First-principles data

Calculations on the band of the antisymmetric C-H stretch of CH3 bonded to Si (11 modes per cell) on amorphous SiO2 with 4.1 Si-CH3 per nm² (supercell cross-section 1.5 nm²) with PBEsol (remark: one small patch, and a learned potential made the glass) yield a mean bond length ⟨r⟩ of the stretching bonds of 1.101 Å. Calculations on the band of the Si-H stretch of SiH3 bonded to Si (the higher in wavenumber of 2 such; one mode per cell) at the reacting site after the step Si2H6(g) → Si2H5* + H* (at the two atoms of one dimer (bare Si and bare C)) on clean Si(001)-2×1 (2.4 nm² cell) with rev-vdW-DF2 (remark: the product may have lower forms) yield a mean bond length ⟨r⟩ of the stretching bonds of 1.498 Å.